Computed values

monoclinic AlCdCuS₃ (010) surface (Cm) / r2SCAN / surface energy σ: 0.50 J/m^2
CaHg5In2 (I4/mmm), (001) surface / r2SCAN / surface energy σ: 0.45 J/m^2
MoCr3 (Cmcm), (221) surface, no spin / LDA / surface energy σ: 3.42 J/m^2
MnCo3Ge2 (Pmma), (100) surface / r2SCAN (remark: perhaps lowered by a distortion) / surface energy σ: 1.21 J/m^2
orthorhombic SnPtSr (101) surface (Pnma) / r2SCAN / surface energy σ: 0.64 J/m^2
tetragonal Co₂CaSi₂ (001) surface (I4/mmm), spin polarisation off / r2SCAN / surface energy σ: 1.42 J/m^2
monoclinic Ti₅HfN₅ (20-1) surface (C2/m) / r2SCAN / surface energy σ: 1.71 J/m^2
monoclinic Au₄HfLi (10-1) surface (C2/m) / r2SCAN / surface energy σ: 1.17 J/m^2
orthorhombic SiSeS (021) surface (Ima2) / r²SCAN+rVV10 / surface energy σ: 0.12 J/m^2
cubic PdRhNb₆ (201) surface (Pm-3) / r2SCAN / surface energy σ: 2.59 J/m^2
orthorhombic SnNi₂Er₆ (100) surface (Immm), spin polarisation off / r2SCAN / surface energy σ: 1.18 J/m^2
tetragonal GaCuGeS₄ (110) surface (I-4) / r2SCAN (remark: may be polar) / surface energy σ: 0.70 J/m^2